Simulation summary

CuAl2Cr3Se8 in R3m by r2SCAN shifted to the HSE06 gap → refractive index extrapolated to infinite wavelength 3.04, clamped-ion dielectric permittivity ε(∞) 9.23, n at 589 nm 3.93, birefringence Δn at long wavelengths 0.017, birefringence at 589 nm 0.758, energy at which direct absorption first reaches 1 per micrometre 1.81 eV